First-principles data

Crystal & Case & Theory & Remark & FWHM at 0 K of the luminescence from hole capture by a centre of charge +1 [eV] \\
\hline
bixbyite indium(III) oxide & Ir$_{\mathrm{In}}$, In site in a shell of 6 O, mean radius 2.18 Å, charge states +2 and +1 with net moments of 2 μB and 1 μB respectively & HISS & the host also self-traps holes; such values missed their lab check & 0.43 \\